Relaxed structures from a DFT study of Ru substituting for Ni at the coincidence interface of NiAl(110) with two sheets of graphene

They can include metastable forms and reference structures, such as a clean host or a free molecule. Learned potentials proposed many of the starting structures, and made any amorphous part.

A periodic cell (Al54C80Ni53Ru), relaxed in r2SCAN+rVV10 with the first 58 atoms held:
188
Lattice="8.5725 0 0 0 12.1234 0 -4.1205 0 20.717" pbc="T T T"
C -2.242 1.199 15.523
C -0.816 1.199 15.523
C 2.044 1.199 15.521
C 3.47 1.199 15.521
C -2.959 2.412 15.52
C -0.099 2.412 15.523
C 1.327 2.412 15.523
C 4.187 2.412 15.52
C -2.242 3.624 15.518
C -0.817 3.624 15.521
C 2.045 3.624 15.52
C 3.47 3.624 15.517
C -2.959 4.836 15.518
C -0.098 4.836 15.52
C 1.327 4.836 15.518
C 4.188 4.836 15.517
C -2.242 6.049 15.521
C -0.816 6.049 15.519
C 2.044 6.049 15.517
C 3.47 6.049 15.518
C -2.959 7.262 15.518
C -0.098 7.261 15.52
C 1.327 7.261 15.518
C 4.188 7.262 15.517
C -2.242 8.473 15.518
C -0.817 8.473 15.521
C 2.045 8.473 15.52
C 3.47 8.473 15.517
C -2.959 9.685 15.52
C -0.099 9.686 15.523
C 1.327 9.686 15.523
C 4.187 9.686 15.52
C -2.242 10.898 15.523
C -0.816 10.898 15.523
C 2.044 10.899 15.521
C 3.47 10.899 15.521
C -2.96 12.11 15.522
C -0.098 12.11 15.523
C 1.327 12.11 15.521
C 4.188 12.11 15.52
Al -2.02 2.006 19.077
Al 0.838 2.009 19.075
Al 3.696 2.007 19.075
Al -2.019 6.049 19.073
Al 0.839 6.049 19.079
Al 3.695 6.049 19.073
Al -2.02 10.091 19.077
Al 0.838 10.088 19.075
Al 3.696 10.09 19.075
Ni -3.449 4.03 19.255
Ni -0.593 4.028 19.253
Ni 2.267 4.027 19.254
Ni -3.449 8.068 19.255
Ni -0.593 8.07 19.253
Ni 2.267 8.07 19.254
Ni -3.45 12.11 19.255
Ni -0.588 12.11 19.254
Ni 2.263 12.11 19.255
Al 2.099 12.11 0.446
Al 4.96 12.11 0.448
Al 7.815 12.11 0.448
Ni 0.672 2.009 0.472
Ni 3.53 2.009 0.472
Ni 6.386 2.009 0.472
Al 2.102 4.029 0.455
Al 4.956 4.029 0.454
Al 7.816 4.029 0.451
Ni 0.674 6.049 0.477
Ni 3.529 6.049 0.474
Ni 6.386 6.049 0.477
Al 2.102 8.068 0.455
Al 4.956 8.068 0.454
Al 7.816 8.068 0.451
Ni 0.671 10.088 0.472
Ni 3.53 10.088 0.472
Ni 6.386 10.088 0.472
Ni 3.529 12.11 2.449
Al 2.097 2.006 2.482
Al 4.961 2.007 2.482
Al 7.815 2.009 2.48
Ni 0.67 4.029 2.47
Ni 3.529 4.012 2.485
Ni 6.388 4.029 2.47
Al 2.105 6.049 2.487
Al 4.953 6.048 2.487
Al 7.816 6.049 2.487
Ni 0.67 8.068 2.47
Ni 3.529 8.085 2.485
Ni 6.388 8.068 2.469
Al 2.097 10.091 2.482
Al 4.962 10.091 2.482
Al 7.815 10.088 2.48
Ni 0.67 12.11 2.462
Ni 6.388 12.111 2.463
Ni 0.66 2.02 4.511
Ni 3.529 2.018 4.512
Ni 6.398 2.02 4.511
Al -0.757 4.036 4.503
Al 2.096 4.033 4.502
Al 4.962 4.032 4.502
Ni 0.672 6.049 4.519
Ni 3.529 6.048 4.519
Ni 6.386 6.048 4.519
Al -0.757 8.061 4.503
Al 2.097 8.065 4.503
Al 4.962 8.065 4.502
Ni 0.66 10.077 4.511
Ni 3.53 10.079 4.512
Ni 6.398 10.077 4.511
Al -0.757 12.11 4.492
Al 2.083 12.11 4.478
Al 4.975 12.111 4.478
Al -0.756 2.018 6.538
Al 2.084 2.035 6.542
Al 4.974 2.035 6.543
Ni 0.671 4.034 6.52
Ni 3.529 4.038 6.509
Ni 6.388 4.034 6.52
Al -0.757 6.048 6.538
Al 2.1 6.049 6.538
Al 4.958 6.048 6.536
Ni 0.67 8.063 6.52
Ni 3.53 8.059 6.509
Ni 6.387 8.063 6.52
Al -0.757 10.079 6.538
Al 2.084 10.062 6.543
Al 4.974 10.062 6.543
Ni 0.65 12.11 6.516
Ru 3.529 12.11 6.513
Ni 6.409 12.111 6.516
Ni 3.532 6.048 8.45
Ni 6.376 6.048 8.449
Ni 0.66 2.019 8.468
Ni 3.526 2.02 8.468
Ni 6.402 2.021 8.466
Ni 0.679 6.049 8.452
Ni 0.659 10.078 8.467
Ni 3.529 10.077 8.468
Ni 6.4 10.076 8.467
Al -0.757 4.044 8.639
Al 2.105 4.032 8.644
Al 4.953 4.028 8.647
Al -0.757 8.053 8.639
Al 2.106 8.066 8.643
Al 4.953 8.068 8.649
Al -0.758 12.11 8.648
Al 4.984 12.111 8.649
Al 2.076 12.109 8.653
C -0.855 1.206 12.191
C 0.569 1.206 12.189
C 3.431 1.206 12.188
C 4.855 1.206 12.19
C -1.575 2.418 12.189
C 1.288 2.418 12.189
C 2.712 2.418 12.19
C 5.574 2.418 12.191
C -0.856 3.63 12.187
C 0.569 3.63 12.188
C 3.43 3.63 12.19
C 4.855 3.63 12.188
C -1.574 4.843 12.188
C 1.288 4.843 12.186
C 2.712 4.843 12.186
C 5.574 4.843 12.189
C -0.855 6.055 12.189
C 0.568 6.055 12.185
C 3.431 6.055 12.186
C 4.855 6.055 12.19
C -1.574 7.267 12.188
C 1.288 7.267 12.186
C 2.712 7.267 12.186
C 5.574 7.267 12.189
C -0.856 8.48 12.187
C 0.569 8.48 12.188
C 3.43 8.48 12.19
C 4.855 8.48 12.188
C -1.575 9.692 12.189
C 1.288 9.692 12.189
C 2.712 9.692 12.19
C 5.574 9.692 12.191
C -0.855 10.904 12.191
C 0.569 10.904 12.189
C 3.431 10.904 12.188
C 4.855 10.904 12.19
C -1.574 12.117 12.191
C 1.287 12.117 12.188
C 2.712 12.117 12.185
C 5.574 12.117 12.19

A periodic cell (Al54C80Ni53Ru), relaxed in r2SCAN+rVV10 with the first 58 atoms held:
188
Lattice="8.5725 0 0 0 12.1234 0 -4.1205 0 20.717" pbc="T T T"
C -2.242 1.199 15.523
C -0.816 1.199 15.523
C 2.044 1.199 15.521
C 3.47 1.199 15.521
C -2.959 2.412 15.52
C -0.099 2.412 15.523
C 1.327 2.412 15.523
C 4.187 2.412 15.52
C -2.242 3.624 15.518
C -0.817 3.624 15.521
C 2.045 3.624 15.52
C 3.47 3.624 15.517
C -2.959 4.836 15.518
C -0.098 4.836 15.52
C 1.327 4.836 15.518
C 4.188 4.836 15.517
C -2.242 6.049 15.521
C -0.816 6.049 15.519
C 2.044 6.049 15.517
C 3.47 6.049 15.518
C -2.959 7.262 15.518
C -0.098 7.261 15.52
C 1.327 7.261 15.518
C 4.188 7.262 15.517
C -2.242 8.473 15.518
C -0.817 8.473 15.521
C 2.045 8.473 15.52
C 3.47 8.473 15.517
C -2.959 9.685 15.52
C -0.099 9.686 15.523
C 1.327 9.686 15.523
C 4.187 9.686 15.52
C -2.242 10.898 15.523
C -0.816 10.898 15.523
C 2.044 10.899 15.521
C 3.47 10.899 15.521
C -2.96 12.11 15.522
C -0.098 12.11 15.523
C 1.327 12.11 15.521
C 4.188 12.11 15.52
Al -2.02 2.006 19.077
Al 0.838 2.009 19.075
Al 3.696 2.007 19.075
Al -2.019 6.049 19.073
Al 0.839 6.049 19.079
Al 3.695 6.049 19.073
Al -2.02 10.091 19.077
Al 0.838 10.088 19.075
Al 3.696 10.09 19.075
Ni -3.449 4.03 19.255
Ni -0.593 4.028 19.253
Ni 2.267 4.027 19.254
Ni -3.449 8.068 19.255
Ni -0.593 8.07 19.253
Ni 2.267 8.07 19.254
Ni -3.45 12.11 19.255
Ni -0.588 12.11 19.254
Ni 2.263 12.11 19.255
Al 2.101 12.11 0.447
Al 4.956 12.11 0.448
Al 7.816 12.11 0.447
Ni 0.671 2.009 0.472
Ni 3.53 2.009 0.472
Ni 6.386 2.009 0.472
Al 2.1 4.029 0.451
Al 4.959 4.029 0.454
Al 7.814 4.029 0.455
Ni 0.67 6.049 0.477
Ni 3.53 6.048 0.477
Ni 6.387 6.049 0.474
Al 2.1 8.068 0.451
Al 4.959 8.068 0.454
Al 7.814 8.068 0.455
Ni 0.671 10.088 0.472
Ni 3.53 10.088 0.472
Ni 6.386 10.088 0.472
Ni 6.387 12.11 2.449
Al 2.1 2.009 2.48
Al 4.954 2.006 2.482
Al 7.818 2.007 2.482
Ni 0.673 4.029 2.47
Ni 3.527 4.029 2.47
Ni 6.386 4.012 2.485
Al 2.1 6.048 2.487
Al 4.962 6.049 2.487
Al 7.811 6.048 2.487
Ni 0.673 8.068 2.47
Ni 3.527 8.068 2.47
Ni 6.386 8.085 2.485
Al 2.1 10.088 2.48
Al 4.955 10.09 2.483
Al 7.819 10.091 2.482
Ni 0.673 12.11 2.463
Ni 3.527 12.11 2.463
Ni 0.683 2.02 4.511
Ni 3.518 2.02 4.511
Ni 6.386 2.018 4.513
Al -0.754 4.032 4.503
Al 2.1 4.036 4.503
Al 4.954 4.032 4.502
Ni 0.671 6.048 4.52
Ni 3.529 6.049 4.52
Ni 6.386 6.048 4.519
Al -0.754 8.064 4.502
Al 2.1 8.06 4.503
Al 4.954 8.065 4.503
Ni 0.683 10.077 4.511
Ni 3.517 10.077 4.511
Ni 6.387 10.079 4.513
Al -0.74 12.11 4.478
Al 2.1 12.11 4.492
Al 4.94 12.11 4.478
Al -0.741 2.035 6.544
Al 2.1 2.018 6.538
Al 4.941 2.034 6.543
Ni 0.672 4.034 6.52
Ni 3.529 4.034 6.521
Ni 6.386 4.037 6.51
Al -0.757 6.048 6.537
Al 2.1 6.048 6.541
Al 4.958 6.048 6.537
Ni 0.671 8.062 6.521
Ni 3.528 8.063 6.52
Ni 6.387 8.059 6.51
Al -0.741 10.062 6.544
Al 2.1 10.078 6.538
Al 4.941 10.061 6.544
Ni 0.694 12.11 6.517
Ni 3.506 12.109 6.517
Ru 6.386 12.11 6.513
Ni 6.387 6.048 8.448
Ni 0.688 2.018 8.469
Ni 3.513 2.018 8.468
Ni 6.385 2.022 8.467
Ni 0.657 6.048 8.453
Ni 3.543 6.048 8.452
Ni 0.687 10.077 8.469
Ni 3.512 10.078 8.468
Ni 6.387 10.074 8.467
Al -0.763 4.027 8.648
Al 2.1 4.047 8.636
Al 4.962 4.028 8.649
Al 2.1 8.049 8.636
Al -0.762 8.068 8.649
Al 4.963 8.068 8.648
Al -0.734 12.11 8.649
Al 4.934 12.109 8.65
Al 2.1 12.11 8.654
C -0.819 1.209 12.191
C 0.605 1.209 12.188
C 3.467 1.209 12.188
C 4.891 1.209 12.191
C -1.539 2.42 12.19
C 1.324 2.42 12.187
C 2.748 2.42 12.187
C 5.61 2.42 12.191
C -0.82 3.633 12.186
C 0.605 3.633 12.186
C 3.467 3.633 12.186
C 4.891 3.633 12.186
C -1.538 4.846 12.186
C 1.324 4.845 12.184
C 2.748 4.845 12.183
C 5.61 4.846 12.187
C -0.819 6.058 12.188
C 0.605 6.058 12.183
C 3.467 6.058 12.183
C 4.891 6.058 12.187
C -1.538 7.269 12.186
C 1.324 7.27 12.184
C 2.748 7.27 12.183
C 5.61 7.269 12.187
C -0.82 8.482 12.186
C 0.605 8.482 12.186
C 3.467 8.482 12.187
C 4.892 8.482 12.186
C -1.538 9.695 12.19
C 1.324 9.695 12.188
C 2.748 9.695 12.188
C 5.611 9.695 12.191
C -0.819 10.906 12.191
C 0.605 10.906 12.188
C 3.467 10.906 12.189
C 4.891 10.906 12.191
C -1.538 12.119 12.191
C 1.323 12.119 12.188
C 2.749 12.119 12.187
C 5.61 12.119 12.191

A periodic cell (Al54C80Ni53Ru), relaxed in r2SCAN+rVV10 with the first 58 atoms held:
188
Lattice="8.5725 0 0 0 12.1234 0 -4.1205 0 20.717" pbc="T T T"
C -2.242 1.199 15.523
C -0.816 1.199 15.523
C 2.044 1.199 15.521
C 3.47 1.199 15.521
C -2.959 2.412 15.52
C -0.099 2.412 15.523
C 1.327 2.412 15.523
C 4.187 2.412 15.52
C -2.242 3.624 15.518
C -0.817 3.624 15.521
C 2.045 3.624 15.52
C 3.47 3.624 15.517
C -2.959 4.836 15.518
C -0.098 4.836 15.52
C 1.327 4.836 15.518
C 4.188 4.836 15.517
C -2.242 6.049 15.521
C -0.816 6.049 15.519
C 2.044 6.049 15.517
C 3.47 6.049 15.518
C -2.959 7.262 15.518
C -0.098 7.261 15.52
C 1.327 7.261 15.518
C 4.188 7.262 15.517
C -2.242 8.473 15.518
C -0.817 8.473 15.521
C 2.045 8.473 15.52
C 3.47 8.473 15.517
C -2.959 9.685 15.52
C -0.099 9.686 15.523
C 1.327 9.686 15.523
C 4.187 9.686 15.52
C -2.242 10.898 15.523
C -0.816 10.898 15.523
C 2.044 10.899 15.521
C 3.47 10.899 15.521
C -2.96 12.11 15.522
C -0.098 12.11 15.523
C 1.327 12.11 15.521
C 4.188 12.11 15.52
Al -2.02 2.006 19.077
Al 0.838 2.009 19.075
Al 3.696 2.007 19.075
Al -2.019 6.049 19.073
Al 0.839 6.049 19.079
Al 3.695 6.049 19.073
Al -2.02 10.091 19.077
Al 0.838 10.088 19.075
Al 3.696 10.09 19.075
Ni -3.449 4.03 19.255
Ni -0.593 4.028 19.253
Ni 2.267 4.027 19.254
Ni -3.449 8.068 19.255
Ni -0.593 8.07 19.253
Ni 2.267 8.07 19.254
Ni -3.45 12.11 19.255
Ni -0.588 12.11 19.254
Ni 2.263 12.11 19.255
Al 2.101 4.029 0.45
Al 4.957 4.029 0.449
Ni 0.672 2.008 0.473
Ni 3.53 2.007 0.472
Ni 6.386 2.009 0.473
Al 7.815 4.029 0.45
Ni 0.673 6.05 0.472
Ni 6.387 6.05 0.473
Ni 3.528 6.052 0.472
Al 2.1 8.072 0.451
Al 4.958 8.071 0.45
Al 7.815 8.071 0.453
Ni 0.67 10.091 0.475
Ni 3.53 10.091 0.477
Ni 6.388 10.091 0.475
Al 2.1 12.11 0.45
Al 4.958 12.11 0.452
Al 7.815 12.111 0.453
Al 2.102 2.009 2.485
Al 4.956 2.009 2.485
Al 7.815 2.009 2.482
Ni 0.674 4.03 2.464
Ni 3.529 4.03 2.461
Ni 6.384 4.03 2.464
Al 2.102 6.051 2.484
Al 4.956 6.051 2.484
Al 7.815 6.051 2.482
Ni 0.673 8.072 2.469
Ni 3.529 8.072 2.465
Ni 6.385 8.071 2.469
Al 2.097 10.092 2.486
Al 4.961 10.092 2.486
Al 7.815 10.092 2.493
Ni 0.673 12.112 2.469
Ni 3.529 12.111 2.466
Ni 6.385 12.112 2.469
Ni 0.672 2.012 4.51
Ni 3.529 2.001 4.521
Ni 6.386 2.012 4.51
Al -0.757 4.031 4.489
Al 2.104 4.031 4.493
Al 4.955 4.031 4.492
Ni 0.672 6.05 4.509
Ni 3.529 6.062 4.521
Ni 6.386 6.05 4.509
Al -0.757 8.073 4.493
Al 2.102 8.074 4.502
Al 4.956 8.074 4.502
Ni 0.68 10.093 4.532
Ni 3.529 10.093 4.507
Ni 6.378 10.093 4.532
Al -0.757 12.113 4.494
Al 2.102 12.112 4.502
Al 4.956 12.112 4.502
Ni 3.528 0.008 6.522
Al -0.757 2.017 6.519
Al 2.098 2.017 6.529
Al 4.959 2.016 6.529
Ni 0.671 4.032 6.501
Ni 3.529 4.032 6.499
Ni 6.386 4.032 6.501
Al -0.757 6.047 6.518
Al 2.098 6.047 6.529
Al 4.96 6.047 6.528
Ni 0.665 8.066 6.507
Ni 3.53 8.056 6.522
Ni 6.393 8.066 6.506
Al -0.757 10.094 6.529
Al 2.105 10.093 6.545
Al 4.952 10.094 6.546
Ni 0.666 12.121 6.507
Ni 6.393 12.121 6.507
Ni 0.664 2.02 8.436
Ni 3.528 2.03 8.445
Ni 6.395 2.023 8.435
Ni 0.66 6.043 8.436
Ni 3.531 6.034 8.445
Ni 6.395 6.043 8.433
Ni 0.632 10.095 8.462
Ru 3.527 10.095 8.547
Ni 6.427 10.093 8.461
Al -0.759 0.007 8.629
Al 4.985 0.023 8.649
Al -0.757 4.031 8.626
Al 2.096 4.034 8.62
Al 4.962 4.032 8.625
Al 2.074 8.039 8.647
Al 4.983 8.042 8.649
Al -0.757 8.059 8.632
Al 2.074 0.024 8.652
C -1.538 0.038 12.186
C 1.324 0.038 12.181
C 2.748 0.038 12.18
C 5.61 0.038 12.186
C -0.819 1.25 12.184
C 0.605 1.25 12.181
C 3.467 1.25 12.18
C 4.891 1.25 12.182
C -1.538 2.462 12.181
C 1.324 2.462 12.181
C 2.748 2.462 12.18
C 5.61 2.462 12.181
C -0.82 3.675 12.179
C 0.605 3.675 12.18
C 3.467 3.674 12.18
C 4.891 3.674 12.178
C -1.538 4.888 12.182
C 1.324 4.887 12.179
C 2.748 4.887 12.179
C 5.61 4.888 12.182
C -0.819 6.099 12.185
C 0.605 6.099 12.18
C 3.467 6.099 12.181
C 4.891 6.099 12.186
C -1.538 7.311 12.187
C 1.324 7.312 12.181
C 2.749 7.311 12.183
C 5.61 7.311 12.189
C -0.82 8.524 12.187
C 0.605 8.524 12.184
C 3.467 8.524 12.189
C 4.892 8.524 12.191
C -1.538 9.737 12.19
C 1.324 9.736 12.184
C 2.748 9.736 12.183
C 5.611 9.736 12.193
C -0.819 10.948 12.188
C 0.605 10.948 12.183
C 3.467 10.948 12.182
C 4.892 10.948 12.188

A periodic cell (Al54C80Ni53Ru), relaxed in r2SCAN+rVV10 with the first 58 atoms held:
188
Lattice="8.5725 0 0 0 12.1234 0 -4.1205 0 20.717" pbc="T T T"
C -2.242 1.199 15.523
C -0.816 1.199 15.523
C 2.044 1.199 15.521
C 3.47 1.199 15.521
C -2.959 2.412 15.52
C -0.099 2.412 15.523
C 1.327 2.412 15.523
C 4.187 2.412 15.52
C -2.242 3.624 15.518
C -0.817 3.624 15.521
C 2.045 3.624 15.52
C 3.47 3.624 15.517
C -2.959 4.836 15.518
C -0.098 4.836 15.52
C 1.327 4.836 15.518
C 4.188 4.836 15.517
C -2.242 6.049 15.521
C -0.816 6.049 15.519
C 2.044 6.049 15.517
C 3.47 6.049 15.518
C -2.959 7.262 15.518
C -0.098 7.261 15.52
C 1.327 7.261 15.518
C 4.188 7.262 15.517
C -2.242 8.473 15.518
C -0.817 8.473 15.521
C 2.045 8.473 15.52
C 3.47 8.473 15.517
C -2.959 9.685 15.52
C -0.099 9.686 15.523
C 1.327 9.686 15.523
C 4.187 9.686 15.52
C -2.242 10.898 15.523
C -0.816 10.898 15.523
C 2.044 10.899 15.521
C 3.47 10.899 15.521
C -2.96 12.11 15.522
C -0.098 12.11 15.523
C 1.327 12.11 15.521
C 4.188 12.11 15.52
Al -2.02 2.006 19.077
Al 0.838 2.009 19.075
Al 3.696 2.007 19.075
Al -2.019 6.049 19.073
Al 0.839 6.049 19.079
Al 3.695 6.049 19.073
Al -2.02 10.091 19.077
Al 0.838 10.088 19.075
Al 3.696 10.09 19.075
Ni -3.449 4.03 19.255
Ni -0.593 4.028 19.253
Ni 2.267 4.027 19.254
Ni -3.449 8.068 19.255
Ni -0.593 8.07 19.253
Ni 2.267 8.07 19.254
Ni -3.45 12.11 19.255
Ni -0.588 12.11 19.254
Ni 2.263 12.11 19.255
Al 2.101 4.028 0.45
Al 4.957 4.028 0.449
Ni 0.672 2.007 0.473
Ni 3.53 2.006 0.472
Ni 6.386 2.008 0.473
Al 7.816 4.028 0.45
Ni 0.673 6.049 0.472
Ni 6.387 6.049 0.473
Ni 3.528 6.051 0.471
Al 2.1 8.07 0.451
Al 4.958 8.07 0.45
Al 7.815 8.07 0.453
Ni 0.67 10.09 0.475
Ni 3.53 10.09 0.476
Ni 6.388 10.09 0.475
Al 2.1 12.109 0.45
Al 4.958 12.109 0.452
Al 7.815 12.11 0.453
Al 2.103 2.007 2.484
Al 4.956 2.007 2.485
Al 7.816 2.007 2.482
Ni 0.674 4.028 2.464
Ni 3.529 4.028 2.461
Ni 6.384 4.028 2.464
Al 2.102 6.049 2.484
Al 4.956 6.049 2.484
Al 7.816 6.049 2.482
Ni 0.673 8.069 2.469
Ni 3.529 8.07 2.465
Ni 6.385 8.069 2.469
Al 2.098 10.09 2.485
Al 4.961 10.089 2.485
Al 7.815 10.09 2.493
Ni 0.673 12.11 2.468
Ni 3.529 12.109 2.466
Ni 6.385 12.11 2.469
Ni 0.672 2.008 4.509
Ni 3.529 1.997 4.521
Ni 6.386 2.008 4.509
Al -0.757 4.027 4.489
Al 2.104 4.027 4.492
Al 4.955 4.027 4.492
Ni 0.672 6.046 4.509
Ni 6.386 6.046 4.509
Ni 3.529 6.058 4.52
Al -0.757 8.069 4.494
Al 2.102 8.07 4.501
Al 4.956 8.07 4.501
Ni 0.68 10.089 4.531
Ni 3.529 10.089 4.506
Ni 6.379 10.089 4.531
Al -0.757 12.109 4.493
Al 2.102 12.108 4.501
Al 4.956 12.108 4.502
Ni 3.528 0.004 6.52
Al -0.757 2.013 6.518
Al 2.098 2.012 6.529
Al 4.96 2.012 6.528
Ni 0.672 4.027 6.501
Ni 3.529 4.027 6.499
Ni 6.386 4.027 6.501
Al -0.757 6.042 6.519
Al 2.099 6.043 6.527
Al 4.96 6.042 6.528
Ni 0.666 8.061 6.506
Ni 3.53 8.051 6.52
Ni 6.392 8.061 6.506
Al -0.757 10.089 6.528
Al 2.105 10.088 6.544
Al 4.953 10.089 6.544
Ni 0.665 12.116 6.507
Ni 6.394 12.116 6.506
Ni 0.662 2.015 8.435
Ni 3.53 2.027 8.444
Ni 6.396 2.016 8.436
Ni 0.667 6.038 8.436
Ni 3.529 6.028 8.442
Ni 6.391 6.039 8.436
Ni 0.631 10.09 8.461
Ru 3.529 10.088 8.544
Ni 6.428 10.089 8.462
Al -0.757 0.001 8.633
Al 2.077 0.018 8.648
Al 4.982 0.018 8.646
Al -0.757 4.029 8.621
Al 2.096 4.026 8.624
Al 4.962 4.026 8.624
Al 4.983 8.037 8.65
Al -0.756 8.051 8.628
Al 2.075 8.036 8.65
C -2.307 1.181 12.183
C 0.555 1.181 12.184
C 1.979 1.181 12.188
C 4.841 1.181 12.187
C -1.588 2.392 12.181
C -0.164 2.392 12.182
C 2.698 2.392 12.185
C 4.122 2.392 12.184
C -2.307 3.605 12.179
C 0.555 3.605 12.18
C 1.98 3.605 12.18
C 4.841 3.605 12.178
C -1.588 4.817 12.177
C -0.164 4.817 12.177
C 2.698 4.818 12.179
C 4.123 4.818 12.179
C -2.307 6.029 12.176
C 0.556 6.029 12.176
C 1.979 6.029 12.18
C 4.842 6.029 12.179
C -1.588 7.242 12.176
C -0.163 7.242 12.176
C 2.698 7.241 12.177
C 4.123 7.241 12.177
C -2.306 8.454 12.176
C 0.555 8.454 12.177
C 1.979 8.454 12.176
C 4.841 8.454 12.174
C -1.588 9.667 12.177
C -0.164 9.667 12.179
C 2.698 9.667 12.177
C 4.122 9.667 12.175
C -2.307 10.879 12.181
C 0.555 10.879 12.182
C 1.979 10.879 12.185
C 4.842 10.879 12.183
C -1.588 12.091 12.181
C -0.163 12.091 12.182
C 2.698 12.091 12.189
C 4.123 12.091 12.19

A periodic cell (Al54C80Ni53Ru), relaxed in r2SCAN+rVV10 with the first 58 atoms held:
188
Lattice="8.5725 0 0 0 12.1234 0 -4.1205 0 20.717" pbc="T T T"
C -2.242 1.199 15.523
C -0.816 1.199 15.523
C 2.044 1.199 15.521
C 3.47 1.199 15.521
C -2.959 2.412 15.52
C -0.099 2.412 15.523
C 1.327 2.412 15.523
C 4.187 2.412 15.52
C -2.242 3.624 15.518
C -0.817 3.624 15.521
C 2.045 3.624 15.52
C 3.47 3.624 15.517
C -2.959 4.836 15.518
C -0.098 4.836 15.52
C 1.327 4.836 15.518
C 4.188 4.836 15.517
C -2.242 6.049 15.521
C -0.816 6.049 15.519
C 2.044 6.049 15.517
C 3.47 6.049 15.518
C -2.959 7.262 15.518
C -0.098 7.261 15.52
C 1.327 7.261 15.518
C 4.188 7.262 15.517
C -2.242 8.473 15.518
C -0.817 8.473 15.521
C 2.045 8.473 15.52
C 3.47 8.473 15.517
C -2.959 9.685 15.52
C -0.099 9.686 15.523
C 1.327 9.686 15.523
C 4.187 9.686 15.52
C -2.242 10.898 15.523
C -0.816 10.898 15.523
C 2.044 10.899 15.521
C 3.47 10.899 15.521
C -2.96 12.11 15.522
C -0.098 12.11 15.523
C 1.327 12.11 15.521
C 4.188 12.11 15.52
Al -2.02 2.006 19.077
Al 0.838 2.009 19.075
Al 3.696 2.007 19.075
Al -2.019 6.049 19.073
Al 0.839 6.049 19.079
Al 3.695 6.049 19.073
Al -2.02 10.091 19.077
Al 0.838 10.088 19.075
Al 3.696 10.09 19.075
Ni -3.449 4.03 19.255
Ni -0.593 4.028 19.253
Ni 2.267 4.027 19.254
Ni -3.449 8.068 19.255
Ni -0.593 8.07 19.253
Ni 2.267 8.07 19.254
Ni -3.45 12.11 19.255
Ni -0.588 12.11 19.254
Ni 2.263 12.11 19.255
Al 4.958 8.068 0.45
Al 2.102 12.11 0.45
Ni 0.672 2.007 0.473
Ni 3.53 2.01 0.472
Ni 6.386 2.008 0.473
Al 2.1 4.029 0.451
Al 4.958 4.029 0.45
Al 7.815 4.028 0.453
Ni 0.67 6.049 0.474
Ni 3.528 6.049 0.476
Ni 6.389 6.049 0.475
Al 2.1 8.068 0.451
Al 7.816 8.069 0.453
Ni 0.672 10.09 0.473
Ni 3.53 10.088 0.472
Ni 6.386 10.089 0.473
Al 4.957 12.11 0.451
Al 7.815 12.11 0.45
Al 2.103 2.008 2.485
Al 4.956 2.008 2.485
Al 7.815 2.008 2.482
Ni 0.673 4.028 2.469
Ni 3.529 4.029 2.465
Ni 6.385 4.029 2.469
Al 2.097 6.049 2.485
Al 4.961 6.049 2.485
Al 7.816 6.049 2.493
Ni 0.673 8.069 2.469
Ni 3.529 8.068 2.465
Ni 6.385 8.069 2.469
Al 2.103 10.089 2.485
Al 4.956 10.089 2.485
Al 7.816 10.089 2.482
Ni 0.674 12.11 2.464
Ni 3.529 12.11 2.462
Ni 6.384 12.11 2.465
Ni 0.672 2.006 4.51
Ni 3.529 2.018 4.521
Ni 6.386 2.006 4.51
Al -0.757 4.029 4.493
Al 2.102 4.03 4.502
Al 4.956 4.03 4.501
Ni 0.68 6.049 4.531
Ni 3.529 6.049 4.506
Ni 6.378 6.049 4.531
Al -0.757 8.069 4.494
Al 2.102 8.068 4.502
Al 4.956 8.068 4.502
Ni 0.672 10.092 4.51
Ni 3.529 10.08 4.521
Ni 6.386 10.092 4.51
Al -0.757 12.111 4.49
Al 2.104 12.111 4.493
Al 4.954 12.11 4.493
Al -0.757 2.002 6.519
Al 2.098 2.003 6.528
Al 4.959 2.002 6.529
Ni 0.665 4.021 6.506
Ni 3.53 4.011 6.521
Ni 6.392 4.021 6.507
Al -0.757 6.049 6.528
Al 2.106 6.048 6.545
Al 4.952 6.049 6.545
Ni 0.665 8.076 6.506
Ni 3.529 8.087 6.521
Ni 6.392 8.077 6.507
Al -0.757 10.096 6.519
Al 2.099 10.095 6.529
Al 4.959 10.095 6.529
Ni 0.672 12.111 6.502
Ni 3.529 12.111 6.5
Ni 6.386 12.111 6.502
Ni 0.664 1.997 8.436
Ni 3.527 1.988 8.445
Ni 6.395 2.001 8.435
Ni 0.665 10.1 8.436
Ni 3.528 10.11 8.445
Ni 6.394 10.098 8.435
Ni 0.63 6.049 8.461
Ru 3.53 6.049 8.547
Ni 6.427 6.048 8.459
Al -0.757 4.012 8.633
Al 2.074 3.997 8.644
Al -0.757 8.085 8.632
Al 2.075 8.1 8.645
Al -0.759 12.11 8.624
Al 2.096 12.111 8.627
Al 4.964 12.111 8.623
Al 4.983 3.996 8.651
Al 4.983 8.102 8.651
C -1.489 0.04 12.185
C 1.372 0.04 12.181
C 2.797 0.04 12.181
C 5.658 0.04 12.186
C -0.771 1.253 12.186
C 0.653 1.253 12.183
C 3.516 1.253 12.184
C 4.94 1.253 12.187
C -1.49 2.464 12.186
C 1.373 2.464 12.184
C 2.797 2.464 12.184
C 5.659 2.464 12.186
C -0.771 3.677 12.184
C 0.654 3.677 12.184
C 3.515 3.677 12.184
C 4.94 3.677 12.182
C -1.489 4.89 12.185
C 1.372 4.889 12.181
C 2.796 4.889 12.178
C 5.659 4.89 12.184
C -0.77 6.102 12.186
C 0.653 6.102 12.181
C 3.516 6.102 12.171
C 4.94 6.102 12.18
C -1.489 7.314 12.184
C 1.372 7.314 12.181
C 2.797 7.314 12.177
C 5.659 7.314 12.183
C -0.771 8.527 12.184
C 0.654 8.527 12.184
C 3.515 8.527 12.183
C 4.94 8.526 12.182
C -1.49 9.739 12.186
C 1.373 9.739 12.184
C 2.796 9.739 12.184
C 5.659 9.739 12.186
C -0.771 10.951 12.186
C 0.654 10.951 12.183
C 3.516 10.951 12.184
C 4.94 10.951 12.186
